crystal & case & theory & formation energy with Fermi level at valence band top (charge +1) [eV] & formation energy with Fermi level at valence band top (charge 0) [eV] & formation energy with Fermi level at valence band top (charge -1) [eV] \\
\hline
stannite-type Cu$_{2}$CdSnTe$_{4}$ & Ho$_\text{Cd}$, at the defect's most favorable μ limit & r2SCAN+rVV10 with HSE06 band edges & 1.15 & 1.84 & 2.93 \\